orthorhombic Ti₄PtAg (space group Cmmm, orthorhombic) / DFT-r2SCAN / density of states N(E) averaged over approximately EF ± 0.2 eV 0.745 states/eV per atom
CoPdNi2N (space group P4/mmm) / HSE12s / min. optical phonon freq. at Γ (imag. as negative) 120.9 cm⁻¹
monoclinic CuAgCdSiS₂Te₂ (space group C2, monoclinic) / DFT-PBEsol / computed lowest direct band-gap energy E_dir 0.338 eV
trigonal Al₆AsN₅ (space group P31m, trigonal) / DFT-r2SCAN / heat of formation -1.33 eV atom⁻¹
orthorhombic In₃Al₂P₃As₂ (space group Imm2, orthorhombic), -1% biaxial strain parallel to (001) / DFT-HSE06 / maximum first-shell bond length around phosphorus 2.545 angstrom / out-of-plane strain normal to (001) 1.041 %
orthorhombic B₆N₅P (space group Pmm2, orthorhombic) / GFN1-xTB (tight binding) / average volume per atom 6.8 A^3/atom
Ge5Si3 (space group R3m), +2.4% uniaxial strain along [11-20] / PET-OMAD-S (machine-learned potential) / min. optical phonon freq. at Γ (imag. as negative) 53.78 cm⁻¹
rhombohedral Ba₂CuZn (space group R3m, rhombohedral), at 1.5 GPa / DFT-r2SCAN / min. optical phonon freq. at Γ (imag. as negative) 39.44 cm⁻¹
cubic Cs₂NaGaH₆ (space group Fm3̄m, cubic), at the lattice parameters of Cs₂NaInH₆ / DD-RSH-CAM / computed bandgap 2.95 eV
ZnIn2SnP4 (space group I-42m) / DFT-r2SCAN / hole conductivity effective mass (directional harmonic mean) 0.184 m₀
InTe (space group Fm-3m), -3% uniaxial strain along [111], other dimensions held / HISS / density of states N(E) averaged over approximately EF ± 0.2 eV 0.420 states/eV per atom / mean Fermi velocity ⟨vF⟩ 10.54 10⁵ m/s / ΔE vs. the undeformed cell 6.003 meV per atom / tension-positive uniaxial stress -1.938 GPa
Rb2AuH5 (space group I4mm) / DFT-PBEsol / min. optical phonon freq. at Γ (imag. as negative) 61.47 cm⁻¹
cubic Gd₃CoSn (space group Pm3̄m, cubic) / PBEsol+SOC / density of states N(E) averaged over approximately EF ± 0.2 eV 0.939 states/eV per atom / largest on-site spin moment 6.779 Bohr magnetons / maximum on-site orbital magnetic moment (absolute value) 0.054 Bohr magnetons
tetragonal Mg₂ZrPt₄Ge (space group P4/mmm, tetragonal) / SevenNet-0 (machine-learned potential) / average volume per atom 16.6 A^3/atom
CuInCl4 (space group I-4) / PET-OMAD-S (machine-learned potential) / Hill shear modulus 4.81 GPa / aggregate Young's modulus Y (VRH) 10.88 GPa / c11 8.55 GPa / c12 -0.24 GPa / c13 5.22 GPa / c33 14.93 GPa
BaSnSeTe (space group Pmm2) / DFT-HSE06 / computed bandgap 0.81 eV
orthorhombic ordered AlAs₀.₅Sb₀.₅ (space group Pmn2₁, orthorhombic) / DFT-HSE06 / computed bandgap 1.39 eV
tetragonal Zr₄PtAg (space group P4/mmm, tetragonal) / DFT-HSE06 / density of states N(E) averaged over approximately EF ± 0.2 eV 0.409 states/eV per atom
orthorhombic BaSrSc₄S₄Se₄ (space group C222, orthorhombic), at 4 GPa / DFT-HSE06 / min. optical phonon freq. at Γ (imag. as negative) -63.36 cm⁻¹
monoclinic In₂SnGeTe₄ (space group P2/m, monoclinic) / WC / density of states N(E) averaged over approximately EF ± 0.2 eV 0.432 states/eV per atom
alpha-Ti (space group P63/mmc), -2.4% uniaxial strain along [1-100], other dimensions held / DFT-PBEsol / electron-phonon coupling strength λ 0.627 / mean free path of electrons at room temperature 2.638 nm; vs observed: unstrained Ti (P63/mmc): electron–phonon coupling constant = 0.38 (empirical, from tunnelling, Tc and specific heat)
Ti4RuCu (space group P4/mmm), on the lattice of Ti4RuAg / DFT-PBEsol / computed bandgap 0.00 eV
triclinic Bi₂AsPSe₈ (space group P1, triclinic) / rVV10 / average volume per atom 28.6 A^3/atom
trigonal MgYPt₂Al₂ (space group P3̄m1, trigonal) / MACE-MPA-0 (machine-learned potential) / c44 31.16 GPa / ν_VRH 0.309 / longitudinal sound velocity vl (polycrystalline) 4.124 km s⁻¹ / transverse acoustic velocity vT in polycrystalline form 2.167 km s⁻¹ / Debye temperature from elastic constants 273.4 K